Simulation summary

DFT-PBEsol gives TiSiO4 in Cmmm a formation energy from the elements of -2.86 eV atom⁻¹. DFT (r2SCAN) gives MoTa in Cmmm (biaxially strained by +2.25% in the (100) plane) a density of electronic states g(E) within roughly 0.2 eV on either side of the Fermi level of 0.734 states/eV per atom and an average v_F of 6.425 10⁵ m/s.